rhombohedral GaInPAs (11-20) surface [R3m], t<sub>film</sub> = 4.1 Å / PBEsol / surface energy 0.48 J/m²